Calculated properties

formula; symmetry; method; result; measured
Cu32Cd15PtO64; C2; r²SCAN+U; "volumetric mass density 6.89 g/cm3; energy relative to the most stable decomposition products 23 meV atom⁻¹"; -
Cu8Ga7MoO16; P1; DFT (r2SCAN); "volumetric mass density 5.95 g/cm3; energy relative to the most stable decomposition products 246 meV atom⁻¹; cohesive energy 4.47 eV per atom; N(EF) 0.10 per eV per atom"; -
double perovskite Ba2YSbO6; -; DFT (r2SCAN); "volumetric mass density 6.44 g/cm3; energy relative to the most stable decomposition products -110 meV atom⁻¹; cohesive energy 5.73 eV per atom"; -
Co6Sn2B; Fm-3m; DFT (r2SCAN); "volumetric mass density 9.38 g/cm3; energy relative to the most stable decomposition products 153 meV atom⁻¹; cohesive energy 4.47 eV per atom; N(EF) 0.61 per eV per atom"; -
rock-salt BaO; Fm-3m; DFT (r2SCAN); "volumetric mass density 5.97 g/cm3; cohesive energy 5.19 eV per atom"; density 6.09 g/cm³ (halite, calculated from molar volume), cohesive energy 5.12 eV per atom (atomization enthalpy at 298 K, from measured heats, thermochemical cycle)
LaTiSbO6; P312; DFT (r2SCAN); "volumetric mass density 5.48 g/cm3; cohesive energy 5.98 eV per atom"; -
Zn24V15O60(AsO4); Cm; DFT (r2SCAN); "volumetric mass density 4.95 g/cm3; energy relative to the most stable decomposition products 1 meV atom⁻¹; cohesive energy 4.90 eV per atom"; -
PtICl; P-1; DFT (r2SCAN); "volumetric mass density 6.35 g/cm3; cohesive energy 3.11 eV per atom"; -
HfPtAl; Pnma; DFT (r2SCAN); "volumetric mass density 12.75 g/cm3; energy relative to the most stable decomposition products 23 meV atom⁻¹; cohesive energy 6.31 eV per atom; N(EF) 0.44 per eV per atom"; -
BaLa2Ru; Pmmn; DFT (r2SCAN); "volumetric mass density 5.53 g/cm3; energy relative to the most stable decomposition products 36 meV atom⁻¹; cohesive energy 4.25 eV per atom; N(EF) 0.59 per eV per atom"; -
Y24Al7WO48; P1; DFT (r2SCAN); "volumetric mass density 5.17 g/cm3; energy relative to the most stable decomposition products 59 meV atom⁻¹; cohesive energy 7.01 eV per atom"; -
ordered ZnTe0.25Se0.75; I-42m; r²SCAN+rVV10; "volumetric mass density 5.46 g/cm3; energy relative to the most stable decomposition products 14 meV atom⁻¹; cohesive energy 2.89 eV per atom"; -